Simulation summary

When the reaction H2S → SH* + H* (dissociative adsorption) on bare Ge(100), with buckled dimers (p(2×2)) (1.28 nm² surface cell) is calculated with r2SCAN+rVV10, the product-state bond length of the newly formed H–Ge bond is 1.53 Å and the product-state bond length of the newly formed S–Ge bond is 2.26 Å.